First-principles data

Formula; Space group; System; Functional; Remark; Result
amorphous In-Ga-Zn oxide (In:Ga:Zn = 4:1:1); -; "In atom (bonded to 5 O; 3.88 Å from the defect) at interstitial H (charge -1; as a hydroxyl; nearest metals In at 2.4 Å, In at 2.4 Å, In at 2.5 Å, In at 2.9 Å and Ga at 3.0 Å)"; r2SCAN meta-GGA; "such values missed their lab check, which had only other elements; a learned potential made the glass; metals trap two of the electrons, and in HSE06 such forms are almost never as stable as charge +1; includes a lasting rearrangement of the glass"; "¹¹⁵In quadrupole coupling C_Q (eQV_zz/h) 133 MHz; ηQ 0.88"
the reaction CHOH* → HCO* + H* on Al/Sc-terminated Al3Sc(111); -; -; optB88-vdW//rev-vdW-DF2; not checked against measurements; reaction energy with each species adsorbed separately -0.71 eV
InGaZnO4 (R3m) with Hf on 11.1% of the In sites (1.4×10²¹ cm⁻³); -; crystal with Ga and Zn in separate layers, periodic array of neutral dopants, at the undoped r2SCAN lattice, site symmetry m, no spin-orbit coupling; HSE06 on r2SCAN geometries; "this method missed its lab check; another form is close in energy, and other methods may prefer it"; "increase in the optical gap ΔEg,opt (undoped host, rigid bands, equal electron density) 1.341 eV; m*e,opt of the undoped host in the RBA at matched carrier density 0.455 mₑ; bare plasma energy for the same number of electrons in the rigid bands of the undoped host 2.03 eV"
Pca2_1 Hf0.5Zr0.5O2:(Al,Ge) with 12.5% Al and 6.25% Ge on the cation sublattice and 3.12% charge-compensating V_O on the O sublattice; -; σ = 0, Hf13Zr13Al4Ge2O62 SQS (one configuration), monodomain, direction 1 = longest axis, direction 3 = +P defined from the fluorite structure; r2SCAN+rVV10; "not checked against measurements; the polar phase is strongly distorted"; "elastic stiffness C11 239 GPa; elastic stiffness C22 323 GPa; elastic stiffness C33 306 GPa; elastic stiffness C23 120 GPa; elastic stiffness C13 63 GPa; elastic stiffness C12 98 GPa"
transition state for gas-phase ligand exchange between RhCl3 and BH3 to give RhHCl2 and BH2Cl; -; reaction path with spin multiplicity 3; ωB97X-D3(BJ); -; "absolute value of the imaginary frequency 160 1/cm; Rh–B distance for the extra bond between the two reactants 2.53 angstrom; Rh-B MBO (additional reactant–reactant bond) 0.22; Hirshfeld fragment charge (first reactant) 0.16 e; sum of atomic spin populations over the first reactant 1.81"
SiBr2Cl* → SiBr2* + Cl* on the Si-terminated C54-TiSi2(111) surface; -; -; r2SCAN+rVV10//rev-vdW-DF2; the same calculation in rev-vdW-DF2 missed its lab check; barrier height from the adsorbed reactant to the transition state 0.24 eV
diamond-cubic germanium; Fd-3m, No. 227; Mg_i center; r2SCAN meta-GGA; -; d_min(Mg–Ge), q = +2 2.58 angstrom
gaseous SH(NEt2); -; name: (diethylamido)hydridosulfur; ωB97X-D3(BJ); -; zero-point vibrational energy 4.070 eV
Pt(111) with adsorbed N2O; -; -; detailed balance with unit sticking on r2SCAN+rVV10//rev-vdW-DF2; the same calculation in rev-vdW-DF2 missed its lab check on binding energies; "log10 k_des (s⁻¹) at 200 °C 11.8; log10 k_des (s⁻¹) at 300 °C 12.3; log10 k_des (s⁻¹) at 400 °C 12.6"
non-crystalline In–Ga–Zn oxide with [In]:[Ga]:[Zn] = 1:1:4; -; "O atom (bonded to 1 Ga and 2 Zn; 2.73 Å from the defect) at an O vacancy holding two H (charge +2; as one H on metal and a hydroxyl; the missing O was bonded to 4 Zn; nearest metals Zn at 2.0 Å, Zn at 2.3 Å, Zn at 2.3 Å, Zn at 2.3 Å and Zn at 3.5 Å)"; r2SCAN meta-GGA; "not checked against measurements; a learned potential made the glass; without the cell's charged background, about 0.2 eV higher per unit of positive charge; with the core hole its sign may differ"; "O 1s binding energy shift without final-state effects, relative to the O average in the defect-free film -0.16 eV; initial-state O 1s core-level shift (CLS) from the same atom's binding energy in the pristine structure -0.01 eV"
gas-phase dissociation SiF(OEt) → SiF + OEt; -; -; r2SCAN-D4//ωB97X-D3(BJ); "not checked against measurements; a structure keeps a stray imaginary mode"; 0 K bond dissociation energy 4.72 eV
O vacancy near the HfO2/SiO2/Si0.75Ge0.25(001) interface (Si0.75Ge0.25 strained to Si); -; 0.7 Å into the amorphous SiO2 from interface 1, the upper (001) face of Si0.75Ge0.25 against SiO2, total charge +1, reaction: among the atoms of Si-H-Si, a step that breaks Si-H and forms Si-Si and O-H; HSE06 + transition-state theory with a kT/h prefactor; "one path at one site in one model; a more direct path may be much lower; the products have a lower arrangement; not checked against measurements"; "common logarithm of the zero-point-corrected back-reaction rate in s⁻¹ at 125 °C -2.8; common logarithm of the zero-point-corrected back-reaction rate in s⁻¹ at 400 °C 3.8"